Relaxed structures from a DFT study of these cases:
- an In dangling bond (backed by two P and one O) with Si in place of the In near the interface of Al2O3 on In-terminated InP(001)
- an In dangling bond (backed by two P and one O) near the interface of Al2O3 on In-terminated InP(001)

They can include metastable forms and reference structures, such as a clean host or a free molecule. Learned potentials proposed many of the starting structures, and made any amorphous part.

A periodic cell (Al58HIn55O98P48Si, charge -2), relaxed in r2SCAN:
261
Lattice="11.8136 0 0 0 11.8136 0 0.3338 0.4991 31.6408" pbc="T T T"
In 6.468 5.708 0.011
In 0.504 0.154 0.064
In 9.002 3.055 0.134
O 7.872 10.863 0.091
In 2.764 3.31 0.208
In 11.523 6.301 0.156
In 6.061 0.076 0.408
In 8.924 9.249 0.867
In 2.942 9.119 1.014
P 4.521 4.769 1.539
P 7.418 1.803 1.691
P 10.295 4.662 1.683
P 7.322 7.509 1.747
P 1.547 1.734 1.815
P 1.365 7.429 1.836
P 10.639 10.803 1.838
P 4.562 10.675 2.035
In 5.91 3.308 3.139
In 8.976 0.338 3.194
In 11.837 3.229 3.179
In 3.081 6.101 3.21
In 8.862 6.127 3.236
In 0.051 9.144 3.296
In 2.984 0.364 3.384
In 5.994 9.021 3.355
P 4.554 1.815 4.73
P 10.38 1.812 4.735
P 1.561 4.654 4.672
P 7.397 4.681 4.724
P 10.371 7.619 4.693
P 7.516 10.605 4.666
P 4.436 7.619 4.767
P 1.557 10.591 4.777
In 0.093 6.169 6.147
In 6.018 0.265 6.161
In 11.86 0.294 6.191
In 3.026 3.229 6.213
In 8.911 3.258 6.225
In 5.965 6.169 6.227
In 8.944 9.13 6.193
In 3.017 9.137 6.266
P 7.457 1.746 7.665
P 1.547 1.751 7.667
P 4.492 4.698 7.689
P 10.425 4.737 7.66
P 1.524 7.638 7.675
P 7.449 7.675 7.664
P 4.527 10.632 7.663
P 10.401 10.616 7.662
In 3.033 0.283 9.159
In 8.938 0.288 9.157
In 5.988 3.224 9.159
In 11.901 3.254 9.153
In 3.016 6.175 9.16
In 8.957 6.224 9.153
In 5.98 9.15 9.165
In 11.864 9.132 9.151
P 4.516 1.755 10.623
P 10.42 1.777 10.599
P 1.561 4.716 10.648
P 7.483 4.723 10.585
P 4.506 7.641 10.604
P 1.525 10.617 10.593
P 7.448 10.642 10.616
P 10.404 7.692 10.662
In 2.98 9.099 12.049
In 6.006 0.311 12.139
In 11.877 0.293 12.104
In 3.067 3.239 12.129
In 8.97 3.278 12.095
In 6.011 6.179 12.099
In 11.893 6.195 12.144
In 8.913 9.199 12.137
P 1.566 1.756 13.539
P 4.47 10.569 13.459
P 7.496 1.829 13.559
P 4.606 4.668 13.592
P 10.44 4.703 13.601
P 1.534 7.699 13.608
P 7.453 7.678 13.563
P 10.313 10.754 13.591
In 3.062 6.134 14.987
In 5.951 9.189 15.002
In 11.733 9.193 15.01
In 3.046 12.044 14.959
In 11.91 3.183 15.102
In 8.964 6.228 15.057
In 8.903 0.461 15.21
In 6.082 3.213 15.188
P 4.683 1.469 16.449
P 1.412 10.722 16.411
P 1.67 4.651 16.456
P 4.58 7.567 16.468
P 7.222 10.819 16.451
P 10.455 7.648 16.554
P 7.74 4.629 16.657
P 10.37 1.963 16.752
In 8.745 9.16 17.509
In 3.046 2.906 17.628
In 2.694 8.819 17.552
In 6.364 6.361 17.937
Si 9.453 3.72 18.131
In 11.737 5.686 18.094
In 0.257 0.473 18.168
O 1.22 7.557 18.369
In 5.96 12.103 18.515
O 7.24 8.083 18.561
O 1.485 2.045 18.769
O 7.696 1.049 19.179
O 4.419 3.215 19.166
O 2.497 9.88 19.325
O 8.556 10.12 19.405
O 3.506 5.957 19.649
O 4.154 0.556 19.765
Al 0.989 8.459 19.848
O 5.492 10.112 19.807
O 0.707 4.609 19.917
Al 7.036 9.238 19.9
Al 4.649 4.726 19.979
O 6.145 5.713 19.965
O 11.226 9.266 20.035
O 11.48 11.732 20.073
Al 1.099 2.929 20.235
Al 3.798 10.678 20.248
Al 10.008 10.632 20.322
Al 4.307 2.119 20.734
O 11.79 7.082 20.841
Al 7.911 1.33 20.883
O 11.389 2.434 20.995
O 6.186 2.091 21.12
Al 3.132 6.728 21.119
O 2.248 8.2 21.132
O 2.567 2.875 21.237
O 9.504 0.433 21.349
Al 0.455 5.525 21.367
O 7.117 8.187 21.386
Al 6.194 6.642 21.518
O 4.74 3.969 21.589
Al 10.841 8.396 21.623
Al 11.333 0.75 21.749
O 8.482 3.02 21.659
O 9.472 9.652 21.752
O 3.087 10.587 21.973
Al 10.212 3.234 22.087
Al 6.674 3.607 22.082
O 2.134 5.593 22.125
O 4.549 6.872 22.163
O 7.27 11.888 22.152
O 10.879 4.89 22.33
O 4.223 1.11 22.359
O 1.183 0.864 22.545
Al 3.056 4.022 22.579
O 6.913 5.383 22.55
Al 2.106 9.191 22.595
O 9.744 7.397 22.677
Al 8.346 8.583 22.728
O 0.288 9.09 22.724
Al 5.915 1.023 22.774
Al 8.912 11.449 22.989
Al 2.796 12.073 22.992
O 10.806 11.491 23.271
O 10.917 2.343 23.46
O 6.456 2.64 23.552
Al 10.21 5.984 23.598
O 1.567 3.697 23.76
O 2.834 8.075 23.803
Al 0.965 2.021 23.927
O 4.102 4.713 23.873
Al 3.758 6.526 23.937
O 8.439 9.968 23.942
Al 11.757 10.26 24.023
O 7.498 7.676 24.066
O 8.762 1.074 24.15
Al 7.236 5.955 24.223
O 1.765 10.336 24.277
O 8.914 5.162 24.446
O 2.732 1.21 24.533
O 6.077 0.411 24.586
O 11.662 6.334 24.58
Al 7.265 1.709 24.774
Al 1.125 5.063 24.858
O 5.199 6.771 24.925
Al 10.229 1.603 25.059
Al 8.093 8.927 25.336
Al 2.358 8.957 25.259
O 12.012 1.401 25.4
Al 4.986 4.622 25.395
O 6.744 4.756 25.429
O 2.555 5.907 25.399
O 10.949 9.551 25.427
O 6.284 9.541 25.629
O 9.378 7.581 25.778
Al 8.459 4.097 25.901
Al 11.309 7.746 25.86
Al 3.651 1.407 26.031
O 10.137 3.278 25.996
Al 6.025 11.234 26.048
O 4.552 2.993 26.131
Al 5.345 8.124 26.066
O 7.745 2.47 26.241
O 1.195 8.29 26.388
O 3.677 8.732 26.394
O 9.685 0.444 26.492
O 0.978 4.257 26.456
O 4.522 11.825 26.746
O 8.536 9.704 26.936
Al 10.216 10.502 26.883
Al 0.72 0.955 26.977
Al 2.57 5.066 27.134
O 4.454 5.328 27.054
Al 11.358 3.559 27.238
O 11.051 6.517 27.192
Al 9.287 6.625 27.247
O 12.033 11.157 27.241
O 2.355 1.435 27.294
O 6.514 7.444 27.278
O 8.611 5.026 27.444
O 6.893 12.058 27.415
Al 8.38 1.269 27.574
Al 2.553 8.065 27.758
Al 4.772 3.638 27.887
O 11.517 1.969 28.05
O 1.889 6.401 28.118
Al 5.509 6.313 28.294
Al 7.626 8.834 28.283
O 3.025 3.778 28.378
O 10.781 9.412 28.425
Al 12.047 6.11 28.547
Al 5.345 12.165 28.517
O 4.852 2.07 28.627
O 4.11 7.537 28.579
O 6.126 4.61 28.661
O 8.815 7.451 28.682
O 6.079 9.676 28.683
O 8.535 2.657 28.76
O 11.626 4.41 28.82
Al 0.379 10.353 28.771
Al 3.032 1.909 28.92
Al 7.855 4.238 28.906
O 1.966 9.507 28.873
O 9.183 12.105 29.033
O 3.65 11.936 29.33
Al 10.633 1.201 29.411
Al 5.141 8.545 29.596
Al 9.998 8.385 29.682
O 11.443 7.087 29.803
O 8.462 9.524 29.797
O 11.771 11.696 29.903
O 6.087 7.08 29.952
Al 2.992 10.497 29.975
Al 7.999 11.195 29.976
O 6.41 12.037 30.009
O 1.73 2.145 30.151
Al 0.556 3.484 30.161
O 8.119 4.831 30.608
O 10.904 2.467 30.724
O 4.144 9.376 30.732
H 4.306 2.997 30.883
O 1.274 4.735 31.181
O 10.397 8.455 31.431
O 2.101 10.852 31.443

A periodic cell (Al58HIn55O98P48Si, charge -1, net moment 1 μB), relaxed in r2SCAN:
261
Lattice="11.8136 0 0 0 11.8136 0 0.3338 0.4991 31.6408" pbc="T T T"
In 6.456 5.705 0.003
In 0.504 0.136 0.07
In 8.986 3.041 0.135
O 7.878 10.847 0.097
In 2.759 3.295 0.213
In 11.501 6.288 0.162
In 6.053 0.044 0.408
In 8.912 9.227 0.891
In 2.934 9.089 1.004
P 4.512 4.752 1.537
P 7.404 1.776 1.69
P 10.279 4.64 1.687
P 1.536 1.715 1.819
P 1.35 7.407 1.835
P 7.307 7.485 1.759
P 10.635 10.776 1.847
P 4.549 10.644 2.035
In 5.888 3.275 3.136
In 8.956 0.304 3.194
In 11.812 3.196 3.185
In 3.057 6.069 3.212
In 8.838 6.09 3.247
In 0.035 9.108 3.308
In 2.964 0.329 3.385
In 5.97 8.988 3.364
P 4.531 1.781 4.734
P 10.356 1.772 4.742
P 1.536 4.619 4.678
P 7.371 4.639 4.733
P 10.352 7.578 4.705
P 7.496 10.568 4.674
P 4.412 7.581 4.775
P 1.54 10.556 4.787
In 5.988 0.221 6.164
In 11.83 0.248 6.196
In 2.994 3.186 6.217
In 8.87 3.199 6.231
In 5.934 6.124 6.233
In 11.877 6.12 6.163
In 8.917 9.083 6.199
In 2.994 9.095 6.274
P 1.516 1.704 7.677
P 7.42 1.688 7.689
P 4.457 4.653 7.7
P 10.387 4.672 7.666
P 1.5 7.596 7.686
P 7.42 7.625 7.674
P 4.504 10.586 7.679
P 10.374 10.565 7.674
In 3 0.234 9.162
In 8.896 0.212 9.171
In 5.94 3.169 9.169
In 11.849 3.183 9.162
In 2.983 6.129 9.17
In 8.914 6.151 9.15
In 5.952 9.096 9.177
In 11.837 9.081 9.16
P 4.461 1.712 10.649
P 10.374 1.696 10.625
P 1.496 4.676 10.641
P 7.435 4.663 10.604
P 4.481 7.586 10.628
P 1.497 10.569 10.612
P 10.383 7.603 10.65
P 7.431 10.553 10.659
In 11.826 0.206 12.131
In 5.975 0.26 12.13
In 2.976 3.204 12.118
In 8.915 3.203 12.098
In 5.972 6.117 12.128
In 2.954 9.052 12.057
In 8.895 9.056 12.145
In 11.846 6.131 12.166
P 4.45 10.52 13.466
P 1.437 1.772 13.556
P 7.449 1.77 13.579
P 4.49 4.642 13.593
P 10.38 4.634 13.629
P 7.489 7.52 13.632
P 1.507 7.635 13.623
P 10.339 10.548 13.614
In 2.978 0.241 14.856
In 5.993 9.126 14.944
In 3.009 6.12 15.047
In 8.915 0.309 15.093
In 5.99 3.215 15.142
In 11.752 9.027 15.125
In 11.796 3.166 15.19
In 8.916 6.006 15.215
P 4.563 1.481 16.361
P 1.403 10.729 16.367
P 7.259 10.741 16.409
P 4.62 7.557 16.457
P 1.541 4.696 16.556
P 10.312 1.731 16.727
P 10.451 7.453 16.734
P 7.572 4.443 16.784
In 2.949 9.084 17.469
In 8.775 9.137 17.546
In 3.011 2.927 17.62
In 6.392 6.377 17.945
In 0.284 0.451 18.15
In 5.921 0.397 18.433
Si 9.186 3.069 18.435
In 0.388 6.129 18.399
O 1.456 7.898 18.359
O 7.263 8.11 18.603
O 1.463 2.05 18.761
O 4.402 3.293 19.128
O 8.341 1.892 19.186
O 2.563 10.12 19.305
O 8.552 10.26 19.379
O 3.372 5.975 19.664
Al 1.233 8.936 19.747
O 4.153 0.648 19.78
O 0.67 4.62 19.905
Al 7.042 9.303 19.915
O 5.471 10.109 19.871
Al 4.585 4.798 19.971
O 6.063 5.798 19.964
O 11.339 9.332 19.973
O 11.522 11.777 20.088
Al 1.085 2.936 20.222
Al 10.053 10.668 20.313
Al 3.872 10.795 20.317
O 11.709 6.983 20.648
Al 4.337 2.208 20.707
Al 8.038 1.51 20.932
O 6.28 2.171 21.016
O 11.386 2.48 21.019
Al 3.066 6.804 21.125
O 2.23 8.317 21.105
O 2.559 2.934 21.215
O 9.534 0.469 21.342
Al 0.425 5.525 21.388
O 7.13 8.231 21.384
Al 6.169 6.712 21.519
Al 10.907 8.357 21.505
O 4.739 3.981 21.562
O 9.528 9.597 21.644
Al 11.361 0.788 21.769
O 8.53 3.117 21.76
O 3.118 10.646 22.007
Al 6.666 3.676 22.08
O 2.091 5.648 22.131
O 4.51 6.907 22.136
O 7.316 11.973 22.082
Al 10.256 3.281 22.164
O 4.271 1.187 22.323
O 10.913 4.914 22.406
O 1.213 0.912 22.538
O 6.88 5.439 22.543
Al 3.036 4.063 22.573
O 9.806 7.402 22.635
Al 2.112 9.248 22.632
Al 8.412 8.585 22.681
O 0.292 9.069 22.673
Al 5.951 1.049 22.75
Al 8.931 11.507 22.987
Al 2.84 12.163 22.96
O 10.824 11.486 23.233
O 10.952 2.333 23.481
O 6.458 2.657 23.515
Al 10.205 6.035 23.644
O 1.581 3.718 23.76
O 2.841 8.09 23.792
O 4.113 4.738 23.85
Al 3.777 6.552 23.944
O 8.485 9.992 23.875
Al 0.99 2.036 23.953
O 7.556 7.704 24.03
Al 11.732 10.223 23.99
O 8.782 1.111 24.14
Al 7.193 6.004 24.231
O 1.729 10.306 24.269
O 8.895 5.192 24.446
O 6.114 0.418 24.543
O 2.757 1.227 24.523
O 11.677 6.365 24.6
Al 7.274 1.74 24.759
Al 1.136 5.092 24.861
O 5.257 6.817 24.87
Al 10.244 1.626 25.088
Al 2.355 8.953 25.263
Al 8.128 8.953 25.294
O 12.032 1.411 25.416
Al 4.985 4.581 25.378
O 6.733 4.753 25.404
O 2.575 5.931 25.387
O 10.947 9.555 25.419
O 6.313 9.559 25.586
O 9.4 7.585 25.762
Al 8.459 4.12 25.892
Al 11.321 7.758 25.881
Al 3.658 1.398 26.039
O 10.149 3.302 25.991
Al 5.367 8.152 26.047
Al 6.046 11.246 26.021
O 4.564 2.975 26.115
O 7.756 2.488 26.226
O 0.996 4.268 26.448
O 1.201 8.299 26.402
O 3.69 8.729 26.377
O 9.692 0.457 26.484
O 4.536 11.814 26.715
O 8.548 9.717 26.904
Al 10.227 10.512 26.883
Al 0.729 0.955 26.993
O 4.466 5.323 27.019
Al 2.584 5.072 27.135
Al 11.375 3.57 27.238
O 11.056 6.518 27.2
Al 9.291 6.633 27.238
O 12.034 11.158 27.244
O 2.366 1.43 27.295
O 6.523 7.451 27.252
O 8.603 5.04 27.435
O 6.902 12.07 27.39
Al 8.384 1.281 27.571
Al 2.566 8.066 27.759
Al 4.786 3.634 27.879
O 11.52 1.976 28.047
O 1.898 6.402 28.114
Al 5.521 6.318 28.272
Al 7.628 8.851 28.256
O 3.045 3.778 28.367
O 10.784 9.411 28.419
Al 5.361 12.147 28.508
O 4.865 2.057 28.602
O 6.127 4.616 28.648
Al 12.056 6.115 28.555
O 4.121 7.531 28.564
O 6.065 9.682 28.638
O 8.528 2.666 28.748
O 8.813 7.463 28.663
O 11.641 4.413 28.82
Al 0.386 10.346 28.773
Al 3.048 1.907 28.926
Al 7.855 4.246 28.902
O 1.977 9.506 28.866
O 9.193 12.115 29.025
O 3.666 11.93 29.319
Al 10.645 1.201 29.412
Al 5.151 8.547 29.578
Al 9.989 8.388 29.676
O 11.451 7.098 29.805
O 8.455 9.535 29.768
O 6.105 7.087 29.932
O 11.776 11.691 29.901
Al 3.004 10.495 29.971
Al 8.02 11.205 29.982
O 6.425 12.029 30.001
O 1.73 2.14 30.14
Al 0.556 3.478 30.167
O 8.113 4.828 30.607
O 10.9 2.465 30.721
O 4.156 9.37 30.722
H 4.288 2.97 30.877
O 1.272 4.726 31.188
O 10.362 8.435 31.429
O 2.107 10.84 31.435

A periodic cell (Al58HIn55O98P48Si, charge -1, net moment 1 μB), relaxed in r2SCAN:
261
Lattice="11.8136 0 0 0 11.8136 0 0.3338 0.4991 31.6408" pbc="T T T"
In 6.46 5.7 0.007
In 0.499 0.147 0.061
In 8.995 3.049 0.138
O 7.879 10.859 0.093
In 2.757 3.299 0.205
In 11.518 6.291 0.156
In 6.061 0.06 0.411
In 8.919 9.237 0.871
In 2.936 9.104 1.007
P 4.517 4.753 1.541
P 7.416 1.788 1.695
P 10.292 4.651 1.687
P 1.544 1.721 1.816
P 1.362 7.414 1.838
P 7.318 7.494 1.751
P 10.638 10.786 1.842
P 4.558 10.656 2.035
In 5.904 3.289 3.139
In 8.972 0.318 3.193
In 11.83 3.211 3.179
In 3.075 6.083 3.21
In 8.856 6.108 3.238
In 0.047 9.123 3.298
In 2.98 0.345 3.381
In 5.987 9.001 3.355
P 4.549 1.793 4.735
P 10.376 1.79 4.74
P 1.556 4.633 4.677
P 7.393 4.658 4.73
P 10.369 7.595 4.702
P 7.511 10.582 4.672
P 4.432 7.597 4.773
P 1.556 10.57 4.782
In 6.012 0.24 6.162
In 11.854 0.269 6.189
In 3.018 3.205 6.212
In 8.902 3.23 6.226
In 0.087 6.142 6.153
In 5.959 6.144 6.226
In 8.939 9.105 6.193
In 3.014 9.114 6.266
P 1.542 1.724 7.673
P 7.452 1.716 7.678
P 4.486 4.671 7.694
P 10.419 4.701 7.671
P 1.524 7.613 7.683
P 7.446 7.646 7.67
P 4.524 10.604 7.675
P 10.399 10.587 7.668
In 11.863 9.105 9.149
In 3.025 0.255 9.157
In 8.933 0.25 9.158
In 5.977 3.195 9.158
In 11.893 3.214 9.158
In 3.015 6.149 9.16
In 8.949 6.191 9.15
In 5.978 9.116 9.167
P 4.503 1.729 10.633
P 10.419 1.727 10.618
P 7.473 4.692 10.594
P 4.507 7.608 10.62
P 1.524 10.586 10.607
P 7.451 10.598 10.631
P 1.552 4.691 10.65
P 10.406 7.654 10.662
In 11.872 0.239 12.123
In 5.995 0.273 12.123
In 3.049 3.216 12.123
In 8.96 3.238 12.08
In 6.009 6.146 12.109
In 11.893 6.168 12.14
In 2.984 9.074 12.053
In 8.919 9.145 12.136
P 4.476 10.537 13.475
P 1.549 1.737 13.551
P 7.488 1.786 13.55
P 4.584 4.642 13.604
P 10.434 4.667 13.594
P 7.469 7.628 13.59
P 1.537 7.667 13.619
P 10.331 10.663 13.626
In 3.044 12.028 14.944
In 3.072 6.135 15.002
In 5.98 9.165 15.003
In 11.883 3.16 15.099
In 8.97 6.156 15.07
In 11.768 9.124 15.066
In 8.889 0.389 15.167
In 6.05 3.156 15.157
P 1.411 10.729 16.42
P 4.674 1.435 16.456
P 1.663 4.623 16.451
P 4.604 7.558 16.481
P 7.254 10.774 16.473
P 10.459 7.551 16.617
P 10.35 1.882 16.725
P 7.686 4.575 16.655
In 3.059 2.883 17.641
In 2.798 8.918 17.554
In 8.783 9.135 17.563
Si 9.544 3.758 17.887
In 6.377 6.362 17.964
In 11.992 5.861 18.133
In 0.275 0.458 18.205
O 1.306 7.67 18.37
In 5.984 0.309 18.531
O 7.255 8.084 18.59
O 1.461 2.074 18.756
O 7.712 1.104 19.177
O 4.424 3.248 19.159
O 2.492 9.949 19.34
O 8.553 10.153 19.414
O 3.465 5.976 19.653
O 4.163 0.595 19.766
Al 1.048 8.592 19.842
O 5.492 10.141 19.8
O 0.658 4.658 19.878
Al 7.036 9.261 19.915
Al 4.622 4.757 19.987
O 6.123 5.736 19.976
O 11.241 9.317 20.004
O 11.482 11.777 20.108
Al 1.073 2.966 20.217
Al 3.81 10.727 20.273
Al 10.01 10.677 20.338
Al 4.306 2.16 20.741
O 11.798 7.113 20.773
Al 7.905 1.361 20.893
O 11.368 2.484 20.977
O 6.184 2.124 21.12
Al 3.111 6.755 21.13
O 2.262 8.247 21.136
O 2.543 2.922 21.211
O 9.495 0.464 21.36
Al 0.429 5.565 21.362
O 7.109 8.212 21.394
Al 6.183 6.669 21.533
O 8.477 3.059 21.643
O 4.717 3.985 21.588
Al 10.851 8.416 21.59
O 9.483 9.663 21.735
Al 11.318 0.81 21.793
O 3.101 10.618 21.985
Al 10.202 3.272 22.089
Al 6.667 3.636 22.09
O 2.101 5.614 22.109
O 7.256 11.912 22.146
O 4.534 6.882 22.162
O 10.869 4.924 22.329
O 4.212 1.154 22.357
O 1.186 0.898 22.545
Al 3.033 4.048 22.577
O 6.893 5.406 22.559
Al 2.113 9.221 22.614
O 9.76 7.416 22.653
Al 8.361 8.6 22.724
O 0.291 9.113 22.696
Al 5.905 1.048 22.781
Al 8.901 11.479 23
Al 2.795 12.103 22.995
O 10.798 11.509 23.279
O 10.916 2.331 23.427
O 6.448 2.662 23.555
Al 10.194 6.017 23.611
O 1.56 3.718 23.758
O 2.836 8.089 23.805
Al 0.977 2.038 23.94
O 4.094 4.727 23.873
O 8.446 9.989 23.934
Al 3.766 6.543 23.962
Al 11.747 10.265 24.014
O 8.749 1.104 24.145
O 7.521 7.695 24.057
Al 7.194 5.988 24.241
O 1.758 10.34 24.27
O 8.895 5.184 24.442
O 2.727 1.22 24.54
O 6.067 0.428 24.583
O 11.659 6.353 24.577
Al 7.252 1.728 24.785
Al 1.121 5.087 24.862
O 5.236 6.802 24.899
Al 10.224 1.612 25.057
Al 8.102 8.943 25.333
Al 2.357 8.968 25.264
O 12.008 1.423 25.4
Al 4.986 4.573 25.387
O 6.734 4.754 25.426
O 2.555 5.93 25.395
O 10.948 9.558 25.42
O 6.293 9.554 25.62
O 9.386 7.588 25.774
Al 8.457 4.11 25.893
Al 11.311 7.759 25.868
Al 3.646 1.393 26.043
O 10.14 3.294 25.973
Al 6.024 11.241 26.045
O 4.558 2.968 26.128
Al 5.354 8.14 26.067
O 7.746 2.484 26.247
O 1.196 8.301 26.391
O 3.682 8.737 26.388
O 9.682 0.452 26.48
O 0.981 4.268 26.45
O 4.517 11.812 26.746
O 8.54 9.712 26.933
Al 10.217 10.511 26.884
Al 0.712 0.965 26.979
O 4.458 5.317 27.029
Al 2.574 5.071 27.134
Al 11.354 3.57 27.231
O 11.055 6.519 27.19
Al 9.291 6.63 27.244
O 12.028 11.164 27.235
O 2.349 1.433 27.299
O 6.524 7.446 27.267
O 8.615 5.03 27.439
O 6.889 12.069 27.406
Al 8.38 1.273 27.572
Al 2.558 8.068 27.758
Al 4.776 3.634 27.886
O 11.506 1.98 28.043
O 1.893 6.405 28.114
Al 5.518 6.31 28.279
Al 7.632 8.837 28.282
O 3.03 3.779 28.371
O 10.784 9.414 28.421
Al 12.051 6.115 28.547
Al 5.347 12.159 28.521
O 4.852 2.065 28.623
O 6.131 4.608 28.648
O 4.119 7.532 28.563
O 8.82 7.454 28.678
O 6.079 9.674 28.675
O 8.552 2.659 28.759
O 11.629 4.415 28.816
Al 0.381 10.359 28.767
Al 3.033 1.909 28.925
Al 7.861 4.237 28.903
O 1.968 9.511 28.865
O 9.184 12.102 29.022
O 3.653 11.936 29.333
Al 10.625 1.211 29.407
Al 5.144 8.539 29.59
Al 10.002 8.386 29.681
O 11.451 7.093 29.802
O 8.465 9.525 29.795
O 6.091 7.074 29.943
O 11.769 11.704 29.895
Al 2.993 10.495 29.974
Al 8.007 11.196 29.978
O 6.416 12.034 30.008
O 1.727 2.15 30.15
Al 0.55 3.486 30.161
O 8.114 4.824 30.608
O 10.9 2.47 30.723
O 4.142 9.367 30.725
H 4.301 2.991 30.877
O 1.269 4.734 31.184
O 10.391 8.444 31.433
O 2.097 10.843 31.439
